Computed values

intermetallic YbIr2 [No. 227]
functional: SCAN
E_f: -0.81 eV per atom

intermetallic Mg3In2Ga [No. 65]
functional: HSE06
remark: doubtful: it includes the strain energy of another functional's geometry
E_f: -0.11 eV per atom

intermetallic Sc4ZrRh [No. 12]
functional: BEEF-vdW
remark: doubtful: it includes the strain energy of another functional's geometry
E_f: -0.33 eV per atom

chalcopyrite MgSiP2
functional: HSE06
E_f: -0.49 eV per atom

BaCa4Te3Se2 [No. 8]
functional: r2SCAN
E_f: -2.07 eV per atom

nickel titanium silicide (Ni4TiSi3) [No. 35]
functional: HSE06
remark: doubtful: it includes the strain energy of another functional's geometry
E_f: -0.43 eV per atom

intermetallic BaLaSr2Zn [No. 63]
functional: vdW-DF-cx
remark: doubtful: it includes the strain energy of another functional's geometry
E_f: 0.04 eV per atom

intermetallic Sr4AlIn3 [No. 6]
functional: WC
E_f: -0.33 eV per atom

TaPtSi [Pnma]
functional: r2SCAN
E_f: -0.75 eV per atom

intermetallic Rh5CuAl6 [No. 71]
functional: rev-vdW-DF2
remark: doubtful: it includes the strain energy of another functional's geometry
E_f: -0.81 eV per atom

magnesium zinc oxide (Mg3ZnO4) [No. 44]
functional: SevenNet-l3i5 (machine-learned potential)
E_f: -2.34 eV per atom

TaTiMoAl8Ni [No. 156]
functional: TM
remark: doubtful: it includes the strain energy of another functional's geometry
E_f: -0.29 eV per atom

Ga2In6Sb5PAs2 [No. 8]
functional: vdW-DF
remark: doubtful: it includes the strain energy of another functional's geometry
E_f: -0.12 eV per atom

strontium platinum antimonide (SrPt4Sb6) [No. 15]
functional: TPSS
remark: doubtful: it includes the strain energy of another functional's geometry
E_f: -0.56 eV per atom

nickel lead germanide (Ni9PbGe2) [No. 164]
functional: HSE06
remark: doubtful: it includes the strain energy of another functional's geometry
E_f: -0.08 eV per atom

intermetallic TiNb2Ga2 [No. 127]
functional: PBEsol
E_f: -0.41 eV per atom